optB88-vdW on rev-vdW-DF2 geometries gives an ordered monolayer of the thiol C11H25NS (R-SH → RS* + ½ H2, R = 11-aminoundecyl) on clean Al(111) single-crystal surface (remark: not checked against measurements; a thicker slab binds a little more weakly; a small difference, which magnifies errors) a reaction energy ΔE_r per molecule inserted into the monolayer (from 3.63 to 4.15 molecules/nm², negative if downhill) of -2.3 eV and a reaction energy ΔE_r per molecule inserted into the monolayer (from 4.15 to 4.84 molecules/nm², negative if downhill) of -2.5 eV. rev-vdW-DF2 gives an ordered monolayer of the amine C4H11N (R-NH2 → RNH2*, R = butyl) on bare θ-TaN(0001), ending in Ta (remark: not checked against measurements; the uncoated surface has a lower, rebuilt form; a small difference, which magnifies errors) a reaction energy ΔE_r per molecule inserted into the monolayer (from 3.84 to 4.48 molecules/nm², negative if downhill) of -1.3 eV and a reaction energy ΔE_r per molecule inserted into the monolayer (from 4.48 to 5.38 molecules/nm², negative if downhill) of -0.8 eV. r2SCAN+rVV10 on rev-vdW-DF2 geometries gives an ordered monolayer of the alcohol C10H5F17O (R-OH → RO* + H*, R = 1H,1H,2H,2H-perfluorodecyl, H* on a surface anion) on bare rutile GeO2(110) (remark: not checked against measurements; sensitive to the slab's thickness; a small difference, which magnifies errors; at one density or more, protons moved, so the layer isn't quite the equation's product) a reaction energy ΔE_r per molecule inserted into the monolayer (from 2.80 to 3.74 molecules/nm², negative if downhill) of -2.3 eV. r2SCAN+rVV10 on rev-vdW-DF2 geometries gives an ordered monolayer of the sulfonic acid C10H5F17O3S (R-SO3H → RSO3* + ½ H2, R = 1H,1H,2H,2H-perfluorodecyl) on clean Ta(110) single-crystal surface (remark: not checked against measurements; a small difference, which magnifies errors) a reaction energy ΔE_r per molecule inserted into the monolayer (from 2.61 to 3.26 molecules/nm², negative if downhill) of -4.1 eV and a reaction energy ΔE_r per molecule inserted into the monolayer (from 3.26 to 3.72 molecules/nm², negative if downhill) of -3.0 eV. optB88-vdW on rev-vdW-DF2 geometries gives an ordered monolayer of the alcohol C10H5F17O (R-OH → RO* + ½ H2, R = 1H,1H,2H,2H-perfluorodecyl) on clean Ag(111) single-crystal surface (remark: not checked against measurements; a small difference, which magnifies errors) a reaction energy ΔE_r per molecule inserted into the monolayer (from 2.32 to 2.78 molecules/nm², negative if downhill) of -1.2 eV and a reaction energy ΔE_r per molecule inserted into the monolayer (from 2.78 to 3.47 molecules/nm², negative if downhill) of -0.8 eV. BEEF-vdW on rev-vdW-DF2 geometries predicts that an ordered monolayer of the carboxylic acid C7H6O2 (R-COOH → RCOO* + ½ H2, R = phenyl) on bare Pt(111) (remark: not checked against measurements; a small difference, which magnifies errors) has a reaction energy ΔE_r per molecule inserted into the monolayer (from 3.75 to 4.28 molecules/nm², negative if downhill) of 0.2 eV and a reaction energy ΔE_r per molecule inserted into the monolayer (from 4.28 to 5.00 molecules/nm², negative if downhill) of -0.1 eV. rev-vdW-DF2 gives an ordered monolayer of the phosphonic acid C11H25O3P (R-PO(OH)2 → RPO3H* + H*, R = undecyl, H* on a surface anion) on unfunctionalized AlN(10-10) (remark: not checked against measurements; a small difference, which magnifies errors; at one density or more, protons moved, so the layer isn't quite the equation's product; at one density or more, the molecules pull a cation off the surface, and may etch it) a reaction energy ΔE_r per molecule inserted into the monolayer (from 3.24 to 4.32 molecules/nm², negative if downhill) of -3.8 eV. rev-vdW-DF2 gives an ordered monolayer of the sulfonic acid C8H18O3S (R-SO3H → RSO3* + H*, R = octyl, H* on a surface anion) on bare rutile TiO2(110) (remark: not checked against measurements; sensitive to the slab's thickness; a small difference, which magnifies errors) a reaction energy ΔE_r per molecule inserted into the monolayer (from 2.61 to 3.49 molecules/nm², negative if downhill) of -1.7 eV. optB88-vdW on rev-vdW-DF2 geometries predicts that an ordered monolayer of the amine C8H19N (R-NH2 → RNH2*, R = octyl) on clean Re(0001) single-crystal surface (remark: not checked against measurements; a small difference, which magnifies errors) has a reaction energy ΔE_r per molecule inserted into the monolayer (from 3.81 to 4.36 molecules/nm², negative if downhill) of -0.9 eV and a reaction energy ΔE_r per molecule inserted into the monolayer (from 4.36 to 5.08 molecules/nm², negative if downhill) of -1.5 eV. rev-vdW-DF2 predicts that an ordered monolayer of the amine C10H6F17N (R-NH2 → RNH2*, R = 1H,1H,2H,2H-perfluorodecyl) on clean Cu(100) single-crystal surface (remark: not checked against measurements; a small difference, which magnifies errors) has a reaction energy ΔE_r per molecule inserted into the monolayer (from 2.25 to 2.63 molecules/nm², negative if downhill) of -1.5 eV and a reaction energy ΔE_r per molecule inserted into the monolayer (from 2.63 to 3.16 molecules/nm², negative if downhill) of -1.2 eV. rev-vdW-DF2 predicts that an ordered monolayer of the thiol C10H5F17S (R-SH → RS* + ½ H2, R = 1H,1H,2H,2H-perfluorodecyl) on clean Ni(111) single-crystal surface (remark: not checked against measurements; a small difference, which magnifies errors) has a reaction energy ΔE_r per molecule inserted into the monolayer (from 2.40 to 2.75 molecules/nm², negative if downhill) of -2.1 eV and a reaction energy ΔE_r per molecule inserted into the monolayer (from 2.75 to 3.21 molecules/nm², negative if downhill) of -2.8 eV. rev-vdW-DF2 gives an ordered monolayer of the carboxylic acid C19H38O2 (R-COOH → RCOO* + H*, R = octadecyl, H* on a surface anion) on unfunctionalized RuO2(110) (remark: not checked against measurements; r2SCAN+rVV10's magnetism here may be an artefact; a small difference, which magnifies errors; at one density or more, not every molecule is bonded to the surface; at one density or more, protons moved, so the layer isn't quite the equation's product; at one density or more, without spin, though the layer may be magnetic) a reaction energy ΔE_r per molecule inserted into the monolayer (from 3.40 to 5.10 molecules/nm², negative if downhill) of -1.8 eV. optB88-vdW on rev-vdW-DF2 geometries gives an ordered monolayer of the carboxylic acid C12H25NO2 (R-COOH → RCOO* + H*, R = 11-aminoundecyl, H* on a surface anion) on unmodified HfO2(001) in the monoclinic phase (remark: not checked against measurements; the surface may rebuild to a lower form; a small difference, which magnifies errors; at one density or more, includes a rearrangement of the surface) a reaction energy ΔE_r per molecule inserted into the monolayer (from 2.53 to 3.79 molecules/nm², negative if downhill) of -3.8 eV. BEEF-vdW on rev-vdW-DF2 geometries predicts that an ordered monolayer of the amine C8H19N (R-NH2 → RNH2*, R = octyl) on unfunctionalized MgO(100) (remark: not checked against measurements; a small difference, which magnifies errors) has a reaction energy ΔE_r per molecule inserted into the monolayer (from 3.25 to 3.79 molecules/nm², negative if downhill) of -0.7 eV and a reaction energy ΔE_r per molecule inserted into the monolayer (from 3.79 to 4.55 molecules/nm², negative if downhill) of -0.9 eV. BEEF-vdW on rev-vdW-DF2 geometries gives an ordered monolayer of the carboxylic acid C12H24O3 (R-COOH → RCOO* + ½ H2, R = 11-hydroxyundecyl) on bare RuAl(110) (remark: not checked against measurements; r2SCAN+rVV10's magnetism here may be an artefact; a small difference, which magnifies errors) a reaction energy ΔE_r per molecule inserted into the monolayer (from 3.19 to 3.99 molecules/nm², negative if downhill) of -1.9 eV and a reaction energy ΔE_r per molecule inserted into the monolayer (from 3.99 to 5.32 molecules/nm², negative if downhill) of -2.5 eV. r2SCAN+rVV10 on rev-vdW-DF2 geometries predicts that an ordered monolayer of the aminosilane C10H17NSi (O-H* + R-SiMe2(NMe2) → O-SiMe2R* + HNMe2, R = phenyl) on hydroxylated rutile SnO2(110), with 4.7 terminal OH and 4.7 bridging OH per nm² (remark: not checked against measurements; sensitive to the slab's thickness; a small difference, which magnifies errors) has a reaction energy ΔE_r per molecule inserted into the monolayer (from 2.33 to 3.11 molecules/nm², negative if downhill) of 1.2 eV. r2SCAN+rVV10 on rev-vdW-DF2 geometries predicts that an ordered monolayer of the thiol C4H10S (R-SH → RS* + ½ H2, R = butyl) on bare CoSi2(111), ending in a Si-Co-Si trilayer (remark: not checked against measurements; a small difference, which magnifies errors) has a reaction energy ΔE_r per molecule inserted into the monolayer (from 3.28 to 4.10 molecules/nm², negative if downhill) of -1.2 eV and a reaction energy ΔE_r per molecule inserted into the monolayer (from 4.10 to 5.47 molecules/nm², negative if downhill) of -0.3 eV. BEEF-vdW on rev-vdW-DF2 geometries gives an ordered monolayer of the carboxylic acid C9H18O2 (R-COOH → RCOO* + H*, R = octyl, H* on a surface anion) on bare tetragonal SrTiO3(001), TiO2-ended (remark: not checked against measurements; a small difference, which magnifies errors) a reaction energy ΔE_r per molecule inserted into the monolayer (from 3.30 to 4.95 molecules/nm², negative if downhill) of -0.7 eV. optB88-vdW on rev-vdW-DF2 geometries gives an ordered monolayer of the phosphonic acid C11H26NO3P (R-PO(OH)2 → RPO3H* + H*, R = 11-aminoundecyl, H* on a surface anion) on α-Al2O3 (surface orientation (0001), no adsorbates) (remark: not checked against measurements; a small difference, which magnifies errors; at one density or more, protons moved, so the layer isn't quite the equation's product; at one density or more, includes a rearrangement of the surface) a reaction energy ΔE_r per molecule inserted into the monolayer (from 2.56 to 3.41 molecules/nm², negative if downhill) of -3.0 eV and a reaction energy ΔE_r per molecule inserted into the monolayer (from 3.41 to 5.11 molecules/nm², negative if downhill) of -4.7 eV. BEEF-vdW on rev-vdW-DF2 geometries predicts that an ordered monolayer of the carboxylic acid C19H38O2 (R-COOH → RCOO* + ½ H2, R = octadecyl) on bare Co(0001) (remark: not checked against measurements; a small difference, which magnifies errors) has a reaction energy ΔE_r per molecule inserted into the monolayer (from 3.81 to 4.76 molecules/nm², negative if downhill) of -1.3 eV and a reaction energy ΔE_r per molecule inserted into the monolayer (from 4.76 to 5.44 molecules/nm², negative if downhill) of -0.4 eV. rev-vdW-DF2 gives an ordered monolayer of the sulfonic acid C18H38O3S (R-SO3H → RSO3* + ½ H2, R = octadecyl) on unfunctionalized NiAl(110) (remark: not checked against measurements; a small difference, which magnifies errors) a reaction energy ΔE_r per molecule inserted into the monolayer (from 3.46 to 4.33 molecules/nm², negative if downhill) of -3.4 eV. rev-vdW-DF2 gives an ordered monolayer of the carboxylic acid C5H10O2 (R-COOH → RCOO* + ½ H2, R = butyl) on unfunctionalized TiC(100) (remark: not checked against measurements; a small difference, which magnifies errors) a reaction energy ΔE_r per molecule inserted into the monolayer (from 3.57 to 4.29 molecules/nm², negative if downhill) of -1.1 eV and a reaction energy ΔE_r per molecule inserted into the monolayer (from 4.29 to 5.36 molecules/nm², negative if downhill) of -1.0 eV. rev-vdW-DF2 gives an ordered monolayer of the alcohol C10H5F17O (R-OH → RO* + H*, R = 1H,1H,2H,2H-perfluorodecyl, H* on a surface anion) on unmodified ZrO2(001) in the monoclinic phase (remark: not checked against measurements; the surface may rebuild to a lower form; a small difference, which magnifies errors; at one density or more, the reference surface relaxed to a lower form) a reaction energy ΔE_r per molecule inserted into the monolayer (from 1.86 to 2.48 molecules/nm², negative if downhill) of -2.5 eV. BEEF-vdW on rev-vdW-DF2 geometries predicts that an ordered monolayer of the alkyne C10H18 (R-C≡CH → RCC* + ½ H2, R = octyl) on bare Rh(111) (remark: not checked against measurements; a small difference, which magnifies errors) has a reaction energy ΔE_r per molecule inserted into the monolayer (from 4.02 to 4.60 molecules/nm², negative if downhill) of -1.8 eV and a reaction energy ΔE_r per molecule inserted into the monolayer (from 4.60 to 5.36 molecules/nm², negative if downhill) of -2.2 eV.